DFT results

Compound; System; Method; Remark; Initial-state Zn 1s binding energy relative to the average for zinc in the defect-free film [eV]; Zn 1s binding energy shift without final-state effects, relative to the same atom in the absence of the defect [eV]
non-crystalline Ga-Zn oxide of metal composition Ga:Zn = 1:5; "Zn atom (bonded to 4 O; 2.77 Å from the defect) at interstitial H (charge -1; as a hydroxyl; nearest metals Zn at 2.3 Å, Zn at 2.5 Å, Zn at 2.8 Å, Zn at 3.0 Å and Zn at 3.4 Å)"; r²SCAN; "not checked against measurements; a learned potential made the glass; metals trap two of the electrons, and in HSE06 such forms are almost never as stable as charge +1; includes a lasting rearrangement of the glass; without the cell's charged background, about 0.2 eV higher per unit of positive charge; with the core hole its sign may differ"; 0.23; -0.02